Calculated properties

A slab cut parallel to the (001) plane of TiTaSn (approximately 7 Å thick, with Al on the outermost Sn sites) was studied in optB86b-vdW, where its density of states within about 0.2 eV of the Fermi level equals 1.456 states/eV per atom.
the (11-20) Ba2In6Sn surface (P-3m1, trigonal) (13.5 Å thick film) was studied in r2SCAN, where its density of states within about 0.2 eV of the Fermi level equals 0.405 states/eV per atom.
Within r2SCAN, a 2D sheet of MoVSe2Te2 (Pm, monoclinic) (thickness of 3 layers) is found to have a density of states within about 0.2 eV of the Fermi level of 0.355 states/eV per atom, a spin polarisation near the Fermi level of -46.31 % and a largest spin moment on one atom of 1.088 μB.
Within LDA, the (11-20) CoNiCu2 surface (R3m, rhombohedral) (5.0 Å thick film) is found to have a density of states within about 0.2 eV of the Fermi level of 1.041 states/eV per atom, a spin polarisation near the Fermi level of -62.45 % and a largest spin moment on one atom of 1.808 μB.